Computed values

rev-vdW-DF2 predicts that Co(CH2CHCH2)(CO) on Co(0001) has a minimum Co-Co bond length between adsorbate and surface of 2.23 angstrom, a nearest-neighbour C_ads–Co_surf distance of 1.91 angstrom, a length of the longest Co-C bond within the adsorbed species of 1.96 angstrom, a maximum C–C bond distance in the adsorbate of 1.47 angstrom and a C–O bond length in the adsorbate of 1.22 angstrom.